DFT results

PBEsol predicts that Na2PtO3 [C2/m] has a density ρ of 7.109 g/cm3, an average nearest-neighbor distance of 2.130 Å, a lattice constant a of 5.447 Å, a lattice constant b of 9.432 Å, a unit-cell edge length c of 5.571 Å and a conventional-cell β of 109.3 °.